Computed values

Compound, Space group, Case, Functional, Conduction band minimum below the vacuum level [eV]
CuPt-type InAlP₂, -, "(11-20) facet, 4.0 Å thick film", DFT-LDA, 3.83
LiAlS2, P3m1, "(11-20) surface, 11.3 Å film", r2SCAN meta-GGA, 3.48